Computed values

Ga₄As₃P [Cm, monoclinic], (001) plane strained biaxially by -1%
functional: GGA-PBEsol
volume: 22 Å³ per atom